Calculations on HfTi2Se6 in C2/m, No. 12 with vdW-DF-cx yield a density of states within about 0.2 eV of the Fermi level of 0.207 states/eV per atom.
Calculations on ordered ZrW0.5Mo0.5Cr in C2/m, No. 12 with revTPSS yield a density of states within about 0.2 eV of the Fermi level of 0.600 states/eV per atom.
With r2SCAN+rVV10, we obtain for TaPt2SSe5 in P3m1, No. 156 a density of states within about 0.2 eV of the Fermi level of 0.241 states/eV per atom, a shear modulus (Hill average) of 26.48 GPa, a Young's modulus (Hill average) of 65.95 GPa, an elastic constant C11 of 154.0 GPa, an elastic constant C12 of 47.02 GPa and an elastic constant C13 of 21.89 GPa.
Calculations on YAgAl in P63/mmc, No. 194 with DFT (r2SCAN) (remark: doubtful: the average over energy may be far from the value at the Fermi level itself, and can even change the other way) yield a density of states within about 0.2 eV of the Fermi level of 0.543 states/eV per atom.
Calculations on Ni2Au2In5Bi in P3m1, No. 156 with DFT (PBEsol) (remark: doubtful: it relaxed to a cell whose proportions differ from the given one's by over 8%) yield a density of states within about 0.2 eV of the Fermi level of 0.466 states/eV per atom.
Calculations on LaPt4AuGa2 in R-3m, No. 166 with DFT (PBEsol) yield a density of states within about 0.2 eV of the Fermi level of 0.447 states/eV per atom.
With DFT (r2SCAN), we obtain for RuPt2AgCu4 in R-3m, No. 166 (+1.5% biaxial strain in the (11-20) plane, other dimensions held) a density of states within about 0.2 eV of the Fermi level of 0.505 states/eV per atom, a spin polarisation near the Fermi level of -58.20 % and a largest spin moment on one atom of 1.783 μB.
With DFT (r2SCAN), we obtain for Ta2CrAg in P4/mmm, No. 123 a density of states within about 0.2 eV of the Fermi level of 0.806 states/eV per atom, a mean Fermi velocity of 3.062 10⁵ m/s, a shear modulus (Hill average) of 43.60 GPa, a Young's modulus (Hill average) of 121.4 GPa, an elastic constant C11 of 296.3 GPa and an elastic constant C12 of 130.1 GPa.
With AM05, we obtain for Ti4Pd3Pt in Fmm2, No. 42 a density of states within about 0.2 eV of the Fermi level of 1.162 states/eV per atom.
With OFR2, we obtain for Zr3MoCo2Cu2 in P4mm (on the lattice of Ti3MoCo2Cu2) a density of states within about 0.2 eV of the Fermi level of 0.593 states/eV per atom.
Calculations on VRe in P21/m, No. 11 (+1.5% shear strain between [010] and [100]) with DFT (r2SCAN) yield a density of states within about 0.2 eV of the Fermi level of 0.530 states/eV per atom, a mean Fermi velocity of 5.548 10⁵ m/s, an energy relative to the unstrained cell of 1.521 meV/atom and a shear stress of 2.296 GPa.
Calculations on CaRuC in P4/nmm (at 3 GPa) with v2-sregTM yield a density of states within about 0.2 eV of the Fermi level of 0.479 states/eV per atom.